According to r2SCAN meta-GGA, CaCuSi₂ in P2₁/m, #11 has a lowest antisite pair formation energy of 0.68 eV.
According to r²SCAN+rVV10, SrCd₂Sb₂ in P-3m1, #164 has a lowest antisite pair formation energy of 2.25 eV.
At the r2SCAN meta-GGA level, ordered Mg₀.₂Hg₀.₈Te in I-4m2, #119 shows a lowest antisite pair formation energy of 0.03 eV.
At the r2SCAN meta-GGA level, Ag2HgGeTe4 in I-4 shows a lowest antisite pair formation energy of 0.14 eV.
According to r2SCAN meta-GGA, CdBeS₂ in I-42d, #122 (elements: metals) has a lowest antisite pair formation energy of 0.88 eV.
According to r2SCAN meta-GGA, Rh₇Ga in Fm-3m, #225 has a lowest antisite pair formation energy of 0.50 eV.
According to r2SCAN meta-GGA, LiZn₂AlSe₄ in I-42m, #121 has a lowest antisite pair formation energy of 0.27 eV.
According to r2SCAN meta-GGA, CaMg6Ga2 in P4/mmm has a lowest antisite pair formation energy of 0.88 eV.